{"formula": "monoclinic HfO2", "sg": "P21/c", "case": "Al on Hf's site next to interstitial F, charge -1, spin 1/2, about C1 symmetry, nucleus: Hf with 7 O at 2.06 to 2.36 Å and 1 F at 2.20 Å, 2.24 Å from the atom with the most spin", "xc": "HSE06 hybrid DFT", "remark": "this charge is never the stable one; the isotropic part lacks core polarization", "isotropic hyperfine coupling constant of ¹⁷⁷Hf [MHz]": -11.3, "¹⁷⁷Hf anisotropic hyperfine parameter b (A∥ = a + 2b) [MHz]": 0.56}